DFT results

Cd2HgS3 in P63mc was studied in r2SCAN, where its lowest optical phonon at the zone centre (negative if imaginary) equals 18.99 cm⁻¹, its mean lattice thermal conductivity at 300 K equals 2.342 W/(m K), its lattice thermal conductivity across the c axis at 300 K equals 2.768 W/(m K), its lattice thermal conductivity along the c axis at 300 K equals 1.488 W/(m K) and its mean lattice thermal conductivity at 300 K with a single isotope of each element equals 2.388 W/(m K).
AgCuMgSnTe4 in I-4 (+1% uniaxial deformation along [001]) was studied in r2SCAN, where its lowest optical phonon at the zone centre (negative if imaginary) equals 38.27 cm⁻¹.